Computed values

r2SCAN ΔSCF on r2SCAN+rVV10 geometries run on Si(100)-(2×1):F with F–Si–Si–F dimers, Si atom (in H8NSi3; bonded to 2 H and N, and to F of the surface) of reacted trisilylamine (split into FH8NSi3 (with F from the slab, with no bond to the surface) and H (on Si)), at a coverage of 0.85/nm² (remark: its lab check passed, but had no case like this; other products may be lower) finished: Si 2p3/2 BE (vs. E_vac of the adsorbate-free surface, one-point calibration to experiment) = 107.70 eV, silicon 2p3/2 core-electron binding energy shift (ΔCEBE) from the same level in the substrate = 2.16 eV, initial-state contribution to the Si 2p3/2 core-level shift relative to the substrate peak = -0.10 eV, final-state contribution to the Si 2p3/2 core-level shift relative to the substrate peak = 2.26 eV
r2SCAN ΔSCF on r2SCAN+rVV10 geometries run on clean C54-TiSi₂(001) slab, surface Si atom (bonded to 2 Si and 4 Ti, and to Si of the adsorbate; 0.1 Å below the adsorbate-free surface's top heavy atom; one of 2 alike) beside reacted SiBr4 (split into Br2Si (on Si and Ti) and 2 × Br (on Ti)), at a coverage of 0.64/nm² (remark: its lab check passed, but had no case like this; the thin slab distorts; the surface is metastable, as it has a lower form; other products may be lower) finished: binding energy of the Si 2p3/2 photoemission line (zero at the Fermi level, calibrated using one measured line) = 99.08 eV, silicon 2p3/2 core-electron binding energy shift (ΔCEBE) from the same level in the substrate = 0.11 eV, initial-state contribution to the Si 2p3/2 core-level shift relative to the substrate peak = 0.12 eV, final-state contribution to the Si 2p3/2 core-level shift relative to the substrate peak = -0.01 eV
PBEsol ΔSCF on r2SCAN+rVV10 geometries run on uncovered (0001) face of cobalt, Si atom (in C3H9Si; bonded to 3 C, and to 3 Co of the surface) of the adsorbed product of the step SiHMe3 → SiMe3* + H*, at a coverage of 1.19/nm² (remark: its lab check passed, but had no case like this; the product may have lower forms) finished: binding energy of the Si 2p3/2 photoemission line (zero at the Fermi level, calibrated using one measured line) = 99.52 eV
RPBE ΔSCF on r2SCAN+rVV10 geometries run on uncovered (111) face of platinum, Si atom (in ClH2Si; bonded to 2 H and Cl, and to Pt of the surface) of the adsorbed product of the step SiH2Cl2 → SiH2Cl* + Cl*, at a coverage of 0.94/nm² (remark: its lab check passed, but had no case like this; the program warned about the relaxation's electronic state; the product may have lower forms) finished: binding energy of the Si 2p3/2 photoemission line (zero at the Fermi level, calibrated using one measured line) = 100.17 eV
RPBE ΔSCF on r2SCAN+rVV10 geometries run on bare TiN(100) surface, Si atom (in Cl2Si; bonded to 2 Cl, and to N and Ti of the surface) of the adsorbed product of the step SiCl3* → SiCl2* + Cl* (earlier: Si2Cl6 dissociates at its bond to SiCl3; SiCl3 = trichlorosilyl), at a coverage of 0.86/nm² (remark: its lab check passed, but had no case like this; the program warned about the relaxation's electronic state; the product may have lower forms) finished: binding energy of the Si 2p3/2 photoemission line (zero at the Fermi level, calibrated using one measured line) = 101.03 eV
PBEsol ΔSCF on r2SCAN+rVV10 geometries run on uncovered (111) face of iridium, Si atom (bonded to 2 Cl, and to 3 Ir of the surface) of intact adsorbed SiCl2, at a coverage of 0.98/nm² (remark: its lab check passed, but had no case like this; at best metastable, as a reacted form is lower) finished: binding energy of the Si 2p3/2 photoemission line (zero at the Fermi level, calibrated using one measured line) = 100.50 eV
PBEsol ΔSCF on r2SCAN+rVV10 geometries run on OH-terminated α-quartz SiO₂(0001) with 9.7 OH nm⁻² as geminal silanols, Si atom (in Cl5Si2; bonded to 2 Cl and Si, and to O of the surface) of the adsorbed product of the step O-H* + Si2Cl6 → O-Si(SiCl3)Cl2* + HCl (SiCl3 = trichlorosilyl), at a coverage of 0.70/nm² (remark: its lab check passed, but had no case like this; the product may have lower forms) finished: Si 2p3/2 BE (vs. E_vac of the adsorbate-free surface, one-point calibration to experiment) = 108.40 eV, silicon 2p3/2 core-electron binding energy shift (ΔCEBE) from the same level in the substrate = -0.04 eV
HSE06 ΔSCF on r2SCAN+rVV10 geometries run on hydrogen-passivated Si₀.₅Ge₀.₅(100)-2×1 surface (one H on each dimer atom), surface Si atom (bonded to H, Si and Ge, and to F of the adsorbate; level with the adsorbate-free surface's top heavy atom) beside reacted SF4 (split into F3S (on Ge) and F (on Si)), at a coverage of 0.82/nm² (remark: its lab check passed, but had no case like this; one random arrangement of the alloy; other products may be lower) finished: Si 2p3/2 BE (vs. E_vac of the adsorbate-free surface, one-point calibration to experiment) = 105.27 eV, silicon 2p3/2 core-electron binding energy shift (ΔCEBE) from the same level in the substrate = 1.27 eV
HSE06 ΔSCF on r2SCAN+rVV10 geometries run on hydroxylated (0001) surface of wurtzite ZnO with 5.6 bridging OH groups per nm², Si atom (in H8NSi3; bonded to 4 H and N) of reacted trisilylamine (split into H8NSi3 (on O and Zn) and H (on Zn)), at a coverage of 0.92/nm² (remark: its lab check passed, but had no case like this; the slab has an unscreened polarization field; the slab's own field lowers the top's lines by roughly 0.2 eV against the substrate's; other products may be lower) finished: Si 2p3/2 BE (vs. E_vac of the adsorbate-free surface, one-point calibration to experiment) = 104.11 eV
PBEsol ΔSCF on r2SCAN+rVV10 geometries run on bare β-Si3N4(10-10), surface Si atom (bonded to 3 N, and to C of the adsorbate; 0.5 Å above the adsorbate-free surface's top heavy atom; one of 2 alike) beside reacted InMe3 (split into CH3In (on N) and 2 × CH3 (on Si)), coverage 0.76 per nm² (remark: its lab check passed, but had no case like this; other products may be lower) finished: Si 2p3/2 BE (vs. E_vac of the adsorbate-free surface, one-point calibration to experiment) = 107.35 eV, silicon 2p3/2 core-electron binding energy shift (ΔCEBE) from the same level in the substrate = 0.08 eV
HSE06 ΔSCF on r2SCAN+rVV10 geometries run on clean monoclinic HfO₂(001) slab, Si atom (bonded to 2 N and 2 C) of intact adsorbed SiMe2(NMe2)2, at a coverage of 0.95/nm² (remark: its lab check passed, but had no case like this; the surface is metastable, as it has a lower form; a bond of the surface opens) finished: Si 2p3/2 BE (vs. E_vac of the adsorbate-free surface, one-point calibration to experiment) = 106.83 eV
r2SCAN ΔSCF on r2SCAN+rVV10 geometries run on Ru(0001), with a full layer of H in fcc hollows, Si atom (bonded to 2 H and 2 N, and to 2 Ru of the surface) of intact adsorbed SiH2(NHtBu)2, coverage 0.63 per nm² (remark: its lab check passed, but had no case like this; at best metastable, as a reacted form is lower) finished: binding energy of the Si 2p3/2 photoemission line (zero at the Fermi level, calibrated using one measured line) = 100.70 eV
HSE06 ΔSCF on r2SCAN+rVV10 geometries run on bare anatase TiO2(101), Si atom (bonded to O and 3 C) of intact adsorbed SiMe3(OMe), coverage 0.86 per nm² (remark: its lab check passed, but had no case like this) finished: Si 2p3/2 BE (vs. E_vac of the adsorbate-free surface, one-point calibration to experiment) = 106.80 eV
r2SCAN ΔSCF on r2SCAN+rVV10 geometries run on bare 4H-SiC(11-20), surface Si atom (bonded to 3 C, and to Cl of the adsorbate; 0.2 Å below the adsorbate-free surface's top heavy atom; one of 2 alike) beside reacted SiCl4 (split into Cl3Si (on C and Si) and Cl (on Si)), coverage 0.93 per nm² (remark: its lab check passed, but had no case like this; other products may be lower) finished: Si 2p3/2 BE (vs. E_vac of the adsorbate-free surface, one-point calibration to experiment) = 105.84 eV, silicon 2p3/2 core-electron binding energy shift (ΔCEBE) from the same level in the substrate = 0.31 eV, initial-state contribution to the Si 2p3/2 core-level shift relative to the substrate peak = 0.20 eV, final-state contribution to the Si 2p3/2 core-level shift relative to the substrate peak = 0.11 eV
HSE06 ΔSCF on r2SCAN+rVV10 geometries run on hydroxylated cubic bixbyite In₂O₃(111) (3.4 bridging OH/nm²), Si atom (in C4H12NSi; bonded to 2 H and N, and to O of the surface) of the adsorbed product of the step O-H* + SiH2(NEt2)2 → O-SiH2(NEt2)* + HNEt2, at a coverage of 0.56/nm² (remark: its lab check passed, but had no case like this; the product may have lower forms) finished: Si 2p3/2 BE (vs. E_vac of the adsorbate-free surface, one-point calibration to experiment) = 105.27 eV
HSE06 ΔSCF on r2SCAN+rVV10 geometries run on GaN(0001) with OH (θ = 3/4) and H₂O (θ = 1/4) coadsorbed on separate top-layer Ga atoms, Si atom (in SiH3; bonded to 3 H, and to O of the surface) of the adsorbed product of the step O-H* + SiH3(NiPr2) → O-SiH3* + HNiPr2, at a coverage of 0.95/nm² (remark: its lab check passed, but had no case like this; the slab has an unscreened polarization field; the surface is metastable, as it has a lower form; the slab's own field lowers the top's lines by roughly 0.2 eV against the substrate's; the product may have lower forms) finished: Si 2p3/2 BE (vs. E_vac of the adsorbate-free surface, one-point calibration to experiment) = 105.88 eV